Ti4TaRu3Al2 (P4mm) by DFT-r2SCAN => volume per atom 15.3 Å³ per atom
AuC2Cs (No. 123) by PET-OMat-S (machine-learned potential) => volume per atom 31.7 Å³ per atom
half-Heusler GePtTi, -1.5% biaxial strain in the (110) plane by optB86b-vdW => volume per atom 17.4 Å³ per atom
Ba5Sb2OTe (P4/mmm) by DFT-PBEsol => volume per atom 37.1 Å³ per atom
AuC2SiTa4 (No. 187) by DFT-PBEsol => volume per atom 14.0 Å³ per atom
Ru2VZn (No. 123), at 4 GPa by DFT-HSE06 => volume per atom 13.0 Å³ per atom
Hg2SSe4TeZn4 (No. 8) by HSE12 => volume per atom 25.4 Å³ per atom
As2Ca3P (No. 189) by PET-OMAD-S (machine-learned potential) => volume per atom 24.8 Å³ per atom
AlB4N5 (No. 44), +2% biaxial strain in the (001) plane by GFN1-xTB (tight binding) => volume per atom 7.1 Å³ per atom
AlCr2Mn3 (No. 123), at 20 GPa by DFT-HSE06 => volume per atom 10.3 Å³ per atom
BaSrHgSb2 (Cmc21) by PBEsol+D3(BJ) => volume per atom 31.3 Å³ per atom
Ga3LaPt (No. 107) by HSE12s => volume per atom 20.2 Å³ per atom
Sn4TiS4Se6 (P3m1), at 2 GPa by DFT (LDA) => volume per atom 21.5 Å³ per atom
HISeZr (No. 8) by DFT (LDA) => volume per atom 19.6 Å³ per atom
CGe2Si2Sn3 (No. 38) by DFT (LDA) => volume per atom 22.0 Å³ per atom
HfTeSe (C2/m), at 2 GPa by DFT (LDA) => volume per atom 24.7 Å³ per atom
Cu4GeS6Sn (No. 8) by AM05 => volume per atom 19.1 Å³ per atom
Cu2ZnGeS2Te2 (Fmm2), at 4 GPa by DFT-HSE06 => volume per atom 21.6 Å³ per atom
Hg2Te5Zn3 (No. 160) by DFT-r2SCAN => volume per atom 31.2 Å³ per atom
Al3As5B2 (No. 44), -1.5% biaxial strain in the (100) plane by DFT-r2SCAN => volume per atom 18.5 Å³ per atom
InNi2Ti3 (No. 123) by HISS => volume per atom 15.1 Å³ per atom
HfO6TiW (No. 1) by PET-OMat-S (machine-learned potential) => volume per atom 20.7 Å³ per atom
Sr4GeS5 (I4), at 1 GPa by optB88-vdW => volume per atom 26.3 Å³ per atom
Mg2SSe (I-42d) by DFT (LDA) => volume per atom 23.5 Å³ per atom